Simulation summary

At the r2SCAN+D3(BJ) level, langasite-type Ca3Al3Si2NbO14 (remark: doubtful: it includes the strain energy of another functional's geometry) shows an E_form of -3.30 eV per atom.
At the HISS level, AgSr2O4 (I4/mmm) shows a volume of 14.2 Å³/atom.
According to DFT (PBEsol), AlZnAsS (R3m) ((10-10)-plane biaxial strain: +1%) has a strain energy per atom of 1.802 meV per atom and an average of the two in-plane principal stresses (tension taken as positive) of 1.359 GPa.
At the DFT (PBEsol) level, CaSr2BaSe4 (Cmmm) ((010)-plane biaxial strain: -0.75%) shows a theoretical minimum direct band gap of 1.837 eV.
According to DFT-LDA, CdPb2Se2Te (P-3m1) (remark: without LO-TO splitting) has a highest phonon wavenumber at q = 0 (without LO–TO splitting) of 148 cm⁻¹.
At the SCAN0 level, GeSi3 (Pmmn) shows a theoretical minimum direct band gap of 2.079 eV.
At the HSE06 hybrid DFT level, BeCdPH (P3m1) shows a N(E) within ~0.2 eV of EF of 0.107 states/eV per atom.
According to r2SCAN+SOC, GaPt3Ti2 (P4/mmm) has a theoretical band gap of 0.00 eV.
At the RS-DDH level, LaCsS2O8 (P-3m1) shows a theoretical band gap of 9.08 eV.
According to r2SCAN+D3(BJ), Hg3CdO4 (Pm) ((010)-plane biaxial strain: +1%) has a lowest zone-centre optic mode frequency (negative when imaginary) of 47.66 cm⁻¹.
At the DFT (PBEsol) level, Co2WGeSi2 (P4mm) shows a volume of 12.0 Å³/atom.
At the DFT (PBEsol) level, Pt4Zr3P4 (I-42m) shows a hole conductivity effective mass (directional harmonic mean) of 0.286 mₑ, a polycrystalline shear modulus in the Voigt-Reuss-Hill approximation of 39.43 GPa, a polycrystalline Young's modulus (Hill) of 107.6 GPa, an elastic constant C11 of 169.2 GPa and an elastic constant C12 of 117.6 GPa.